{"compound": "amorphous In-Zn oxide (In:Zn = 5:1)", "system": "O atom (bonded to 3 In; 2.72 Å from the defect) at interstitial H (charge +1; as a hydroxyl; nearest metals In at 2.6 Å, In at 2.6 Å, In at 2.6 Å, In at 2.8 Å and In at 3.4 Å)", "method": "HSE06 on r²SCAN geometries", "remark": "such values missed their lab check; a learned potential made the glass", "quadrupole coupling C_Q of ¹⁷O [MHz]": 5.11}
{"compound": "a regular Si atom (as a self-trapping site) near the interface of amorphous HfO2 on amorphous SiO2", "system": "2.9 Å into the amorphous SiO2 from interface 1, at a site bonded to 4 O", "method": "HSE06", "remark": "one site in one model", "net spin moment (charge state -1) [μB]": 1, "largest Hirshfeld spin of one atom, on Si (charge state -1) [μB]": 0.63}
{"compound": "(0001) face of wurtzite-structure ZnO after hydroxylation, carrying 5.6 OH bridges per nm²", "system": "S atom (bonded to H and C, and to Zn of the surface; donating an H bond to O) of intact adsorbed EtSH, surface coverage 0.92 nm⁻²", "method": "HSE06 ΔSCF on r²SCAN+rVV10 geometries", "remark": "its lab check passed, but had no case like this; the slab has an unscreened polarization field; the slab's own field lowers the top's lines by roughly 0.2 eV against the substrate's; at best metastable, as a reacted form is lower; a bond of the surface opens", "core-level S 2p3/2 binding energy (from the vacuum level of the adsorbate-free surface, calibrated to one measured line) [eV]": 167.39}
{"compound": "pristine TiC(100)", "system": "ordered monolayer of the amine C4H11N (R-NH2 → RNH2*, R = butyl), molecular coverage 5.36 nm⁻², 1 per periodic cell", "method": "optB88-vdW on rev-vdW-DF2 geometries", "remark": "not checked against measurements; noisy by about 0.05 eV", "work function of the uncoated surface [eV]": 4.69}
{"compound": "amorphous SiO2 surface with OH at an areal density of 4.1 nm⁻²", "system": "N atom (in a molecule with no bond to the surface; bonded to H and 2 C; accepting an H bond from O) of intact adsorbed HNEtMe, surface coverage 0.69 nm⁻²", "method": "HSE06 ΔSCF on r²SCAN+rVV10 geometries", "remark": "its lab check passed, but had no case like this; one small patch, and a learned potential made the glass; the surface is metastable, as it has a lower form; at best metastable, as a reacted form is lower", "core-level N 1s binding energy (from the vacuum level of the adsorbate-free surface, calibrated to one measured line) [eV]": 405.35}
{"compound": "Ti→Al substitution at the coincident-site-lattice interface of C54 TiSi2(001) and 2H (wurtzite) AlN(000-1) with N termination", "system": "one solute atom per 0.79 nm², matched at 4:9 surface cells, rotated by 0.1°, AlN strained by 2.5% and 1.9%, with a the shortest axis and c the longest", "method": "RPBE", "remark": "not checked against measurements; an idealized interface, with no sites tried inside the AlN", "segregation energy from a substitutional site in bulk TiSi2 (negative if bound) (most stable site) [eV]": -1.99}
{"compound": "boundary diffusion of the substitutional-Cl/Ru-site-vacancy pair along the Σ3 (112) symmetric tilt boundary with [1-10] tilt axis in CsCl-type RuAl", "method": "r2SCAN", "remark": "not checked against measurements; a path might leave an antisite behind", "migration barrier (along [1-10]) [eV]": 2.93, "migration barrier (along [11-1]) [eV]": 3.15, "migration barrier in the easiest direction minus the bulk's [eV]": 0.64, "migration barrier in the easiest direction minus the bulk's, plus the segregation energy [eV]": -0.88}
{"compound": "monoclinic ZrO2(-111) hydroxylated to 4.5 bridged OH groups/nm²", "system": "O atom (bonded to C and Si, and to Zr of the surface; accepting an H bond from O) of intact adsorbed SiMe3(OEt), surface coverage 0.75 nm⁻²", "method": "PBEsol ΔSCF on r²SCAN+rVV10 geometries", "remark": "not checked against measurements; a bond of the surface opens", "core-level O 1s binding-energy shift (relative to O bonded to C and Si in gaseous SiMe3(OEt)) [eV]": 0.29}
{"compound": "fluorinated monoclinic HfO2(-111) (restructured, F-bearing) after a surface uptake of 4.6 HF nm⁻²", "system": "removal of one surface atom as H2O(g), 1.31 nm² supercell", "method": "HSE06//r²SCAN+rVV10", "remark": "not checked against measurements; a rebuilt layer, which a real surface needn't reach; an upper bound", "removal energy (at the easiest site found, with any ligands taken from the surface) [eV]": 0.93}
{"compound": "β-Si3N4", "space_group": "P63/m", "system": "Mg on Si's site next to Si on N's site, on the N site with 3 Si neighbours at a mean 1.74 Å, net spin 1 μB at charge -2 and 0 μB at charge -3", "method": "r²SCAN + one-dimensional multiphonon theory with HSE06 coupling", "remark": "the pair isn't bound at some charges; the repulsion is overstated; depends on where the coupling is taken; such values missed their lab check badly, and real capture can be far faster", "direct multiphonon capture cross-section at 300 K (electron capture at charge -2) [cm²]": 6.5e-19}
{"compound": "gaseous AlH(NMe2)2", "system": "name: bis(dimethylamido)hydridoaluminium", "method": "binary-encounter-Bethe (BEB) theory on G0W0 levels//ωB97X-D3(BJ)", "remark": "not checked against measurements", "total electron-impact ionization cross section at 70 eV [Å²]": 20.7, "total electron-impact ionization cross section at 100 eV [Å²]": 20.0, "total electron-impact ionization cross section at 200 eV [Å²]": 15.6, "total electron-impact ionization cross section at 500 eV [Å²]": 9.05, "total electron-impact ionization cross section at 1000 eV [Å²]": 5.45}
{"compound": "ScAl", "space_group": "Pm-3m", "system": "scandium-site molybdenum", "method": "optB86b-vdW on r²SCAN geometries", "remark": "not checked against measurements", "solution energy (against bulk Mo and bulk Sc) [eV]": 1.76}
{"compound": "4H-SiC", "system": "carbon-site chlorine complexed with silicon-site gallium, 4H host, complex of charge 0 spanning the Si site (4 C atoms 1.89–1.90 Å away) and the C site (4 Si atoms 1.88–1.90 Å away)", "method": "r2SCAN", "remark": "such values missed their lab check; the frozen core may make Si's shifts 10 to 20% too large", "initial-state Si 2p binding-energy shift from the perfect crystal (one atom 2.8 Å from the defect's centre, the lower in value of 2 sorts there) [eV]": 0.93, "initial-state Si 2p binding-energy shift from the perfect crystal (one atom 2.8 Å from the defect's centre, the higher in value of 2 sorts there) [eV]": 1.00, "initial-state Si 2p binding-energy shift from the perfect crystal (one atom 3.1 Å from the defect's centre) [eV]": -0.58, "initial-state Si 2p binding-energy shift from the perfect crystal (mean over 3 atoms 3.8 Å from the defect's centre) [eV]": -0.03}
{"compound": "ZnF2(101)", "system": "reaction Zn* + F* + CH4(g) → Zn(CH3)* + HF(g) at a top Zn atom (originally bonded to 5 F), 1.32 nm² supercell", "method": "r²SCAN+rVV10", "remark": "not checked against measurements", "reaction energy of the ligand's uptake [eV]": 2.08}
{"compound": "TaC", "space_group": "Fm-3m", "system": "helium interstitial defect, preferred site, He with 4 C and 4 Ta as neighbors, referenced to gas-phase He", "method": "r2SCAN", "remark": "not checked against measurements", "solution energy (without zero-point energy) [eV]": 5.94, "solution energy (with zero-point energy) [eV]": 6.07}
{"compound": "amorphous Ga-Zn oxide (Ga:Zn = 1:1)", "system": "Zn atom (bonded to 4 O; 3.70 Å from the defect) at an O vacancy holding one H (charge -1; as H on metal; the missing O was bonded to 1 Ga and 2 Zn; nearest metals Ga at 1.7 Å, Zn at 2.0 Å, Zn at 2.3 Å, Zn at 2.8 Å and Ga at 3.6 Å)", "method": "r2SCAN", "remark": "such values missed their lab check; a learned potential made the glass; it may ionize in a larger cell; metals trap two of the electrons", "quadrupole coupling C_Q of ⁶⁷Zn [MHz]": -12.2, "field-gradient asymmetry η": 0.17}
{"compound": "bare Ni(111)", "system": "ordered monolayer of C6H6O (R-OH → RO* + ½ H2, R = phenyl), 3.21 molecules per nm², 1 per cell", "method": "optB88-vdW on rev-vdW-DF2 geometries", "remark": "not checked against measurements; noisy by about 0.05 eV", "work function of the uncoated surface [eV]": 5.38}
{"compound": "Ir(111) (clean surface)", "system": "ordered monolayer of the phosphonic acid C2H7O3P (R-PO(OH)2 → RPO3H* + ½ H2, R = ethyl), molecular coverage 5.24 nm⁻², 1 per periodic cell", "method": "optB88-vdW on rev-vdW-DF2 geometries", "remark": "not checked against measurements; a thicker slab probably binds a little more strongly", "reaction energy per molecule (from the uncoated surface and the gas, negative if favourable) [eV]": -1.49}
{"compound": "PtAl2", "space_group": "Fm-3m", "system": "vacancy-mediated sodium diffusion, at an Al lattice site with a paired Al vacancy, rich limits bounded by the pure elements or by spontaneously forming vacancies, no competing compounds included", "method": "optB86b-vdW on r²SCAN geometries", "remark": "the same calculation in r2SCAN missed its lab check; diffusion in real samples may be far faster", "activation energy of diffusion with equilibrium vacancies (Pt-rich) [eV]": 1.61, "activation energy of diffusion with equilibrium vacancies (Al-rich) [eV]": 2.93}
{"compound": "HfZrO4", "space_group": "Pc", "system": "hafnium-site gallium complexed with oxygen-site nitrogen, polar orthorhombic phase, Hf and Zr in alternate (001) planes, charge +3, spin 1/2, on the O site with 1 Hf and 2 Zr at a mean 2.11 Å, about C1 symmetry, nucleus: Zr with 7 O at 2.03 to 2.36 Å, 3.31 Å from the atom with the most spin", "method": "DD-PBE0 on HSE06 geometries", "quadrupole coupling eQVzz/h of ⁹¹Zr [MHz]": -51.0, "net spin on the atom (in its Voronoi cell) [electrons]": 0.011}
{"compound": "the aqueous cleavage of the In-N bond of In(NH2)2(NH3)-NHIn(NH2)2(NH3) (a cluster model of InN) by OH⁻", "system": "3 further explicit waters, etchant at 1 mol/L, hydrolysis", "method": "LC-ωPBE-D3(BJ)/SMD//B3LYP-D4", "remark": "this method missed its lab check; the metal has fewer neighbors than in many solids, so may react far more easily than its film; the metal may hold too few waters; ωB97M-V's barriers on metals are below measured ones; forms with a further bridge, which can be much lower, were left out", "Gibbs energy barrier at 25 °C (largest rise from the reactants or any minimum reached first) [kJ/mol]": 44.5, "log10 of the Eyring rate per bond in s⁻¹ (25 °C, 1 mol/L of etchant)": 5.0}
{"compound": "alpha-Al2O3", "system": "aluminum-site platinum, total magnetic moment 1 μB for q = -4 and 0 μB for q = -5", "method": "DD-r²SCAN", "remark": "it has rearranged away from the named sites; one charge is never the lowest (negative U); the same atoms are lower as another defect; an unsure charge correction", "mass-weighted displacement ΔQ between the charge states (-4/-5) [amu^½ Å]": 8.09, "largest displacement of an atom between the charge states (-4/-5) [Å]": 0.98}
{"compound": "adsorbate-free Ru (0001) facet", "system": "C atom (in C6H6N; bonded to H and 2 C, and to Ru of the surface; C-C 1.43 to 1.44 Å, C-surface Ru 2.17 Å; one of 3 alike) of the adsorbed product of the step aniline → NHPh* + H* (aniline dissociates at a bond to H), surface coverage 0.99 nm⁻²", "method": "PBEsol ΔSCF on r²SCAN+rVV10 geometries", "remark": "not checked against measurements; the product may have lower forms", "core-level C 1s binding-energy shift (relative to C bonded to H and 2 C in gaseous aniline, C-C 1.39 to 1.40 Å, after adding the adsorbate-free surface's work function) [eV]": -0.50}
{"compound": "surface reaction SiH4_ad → SiH3_ad + H_ad on Si-terminated NiSi2(111) in the presence of 7.8 coadsorbed Cl per nm²", "system": "supercell area of 1.15 nm²", "method": "r²SCAN+rVV10//rev-vdW-DF2", "remark": "the same calculation in rev-vdW-DF2 missed its lab check on clean surfaces' barriers; the surface itself rearranges; the layer rearranges into a higher form than its reference, and a lower one may exist", "activation barrier from the adsorbed reactant [eV]": 1.85, "reverse activation barrier from the separately adsorbed products [eV]": 0.84, "energy of the transition state relative to the gas-phase reactant [eV]": 1.70, "energy of the transition state less that on the clean surface, both relative to the gas [eV]": 1.14}
{"compound": "As substituting for Si at the B20 CoSi(001)/N-terminated TiN(111) coincidence interface", "system": "one solute atom per 1.15 nm², with TiN strained 1.5% and -2.4% to fit a 6:15 surface-cell match at 0° rotation", "method": "r2SCAN", "remark": "this method missed its lab check; an idealized interface, with no sites tried inside the TiN; r2SCAN probably overstates its magnetism; may not be fully relaxed; the host has moments that may be an artifact; the interface was relaxed in a higher electronic state", "Rice-Wang change in the work of separation per solute atom (negative if embrittling) (solute on the CoSi fracture surface) [eV]": -1.05, "change in the work of separation per area (solute on the CoSi fracture surface) [J/m²]": -0.15}
{"compound": "Cl* on Si-terminated Mo3Si(110) pre-covered with 14.8 Si nm⁻²", "system": "supercell area of 1.35 nm²", "method": "rev-vdW-DF2", "remark": "the surface itself rearranges; the layer rearranges into a higher form than its reference, and a lower one may exist; the layer has a lower arrangement that the search missed", "shortest bond from adsorbate Cl to surface Si [Å]": 2.09}
{"compound": "IrO2", "space_group": "P4_2/mnm", "system": "iridium-site molybdenum, chemical-potential range limited by precipitation of the pure elements or by vacancies forming spontaneously, without other compounds as competing phases", "method": "optB86b-vdW on r²SCAN geometries", "remark": "not checked against measurements", "solution energy (Ir-rich, Mo from bulk Mo) [eV]": -3.14, "solution energy (O-rich, Mo from bulk Mo) [eV]": -5.97}
{"compound": "amorphous indium-zinc oxide (1:5 In:Zn)", "system": "Zn atom (bonded to 4 O; 3.92 Å from the defect) at interstitial H (charge -1; as H on metal; nearest metals In at 1.8 Å, Zn at 2.7 Å, In at 2.8 Å, Zn at 2.9 Å and Zn at 2.9 Å)", "method": "r2SCAN", "remark": "such values missed their lab check; a learned potential made the glass; usually not the lowest form at this charge; includes a lasting rearrangement of the glass", "quadrupole coupling C_Q of ⁶⁷Zn [MHz]": -20.0, "field-gradient asymmetry η": 0.60}
{"compound": "aqueous Si-N bond cleavage of Si(NH2)2-NH within the ring cluster Si(NH2)2NH(SiH2NH)3 (silicon nitride model) by F⁻", "system": "with 3 extra explicit water molecules and 1 M etchant, via an associative route", "method": "ωB97M-V/SMD//B3LYP-D4", "remark": "this method missed its lab check; the change with temperature is unreliable; ωB97M-V's Si-N barriers are far below those from measured etch rates", "Gibbs energy barrier at 80 °C (largest rise from the reactants or any minimum reached first) [kJ/mol]": 101.8, "log10 of the Eyring rate per bond in s⁻¹ (80 °C, 1 mol/L of etchant)": -2.2}
{"compound": "Si(100)-(2×1) passivated with one Cl per dimer atom (two per dimer)", "system": "etch step (*O)2(*SiCl)SiCl + Cl(g) → (*O)2SiCl2 + *SiCl• (Cl• breaking the Si-Si dimer bond; O inserted in two of its back bonds), 1.18 nm² supercell", "method": "r²SCAN+rVV10", "Si-Cl distance at the transition state (a bond that the reaction forms) [Å]": 2.60, "Si-Si distance at the transition state (a bond that the reaction breaks) [Å]": 2.44, "lower bound on the transition state's imaginary frequency [cm-1]": 243}
{"compound": "wurtzite GaN", "space_group": "P63mc", "system": "Fe on Ga's site next to Mg on Ga's site, charge 0, spin 2, about Cs symmetry, nucleus: Ga with 4 N at 1.94 to 1.97 Å, 3.2 Å from the atom with the most spin, mean of 2 alike", "method": "PBEsol on HSE06 geometries", "quadrupole coupling eQVzz/h of ⁶⁹Ga [MHz]": 8.25, "net spin on the atom (in its Voronoi cell) [electrons]": 0.012}
{"compound": "gas-phase protolysis Pt(CH3)2(cod) + PH3 → Pt(CH3)(PH2)(cod) + CH4", "system": "cod: 1,5-cyclooctadiene", "method": "PBE0-D3(BJ)//ωB97X-D3(BJ)", "remark": "the same calculation in ωB97M-V missed its lab check on activation energies", "transition-state enthalpy at 298 K (relative to the separated reactants, singlet path, step 1 of 2) [kJ/mol]": 76.7}